Computed values

Formula, Symmetry, Method, Result, expt.
PbMgSSe, "Pmm2, orthorhombic", PET-OMat-S (machine-learned potential), arithmetic mean of the Voigt and Reuss shear moduli 17.99 GPa; aggregate Young's modulus Y (VRH) 45.85 GPa, -
GaAl3As4, Pm, LDA, calculated smallest direct gap 0.891 eV, "Ga0.25Al0.75As (alloy, F-43m): smallest direct gap 2.42 eV (300 K, Schottky barrier photoresponse)"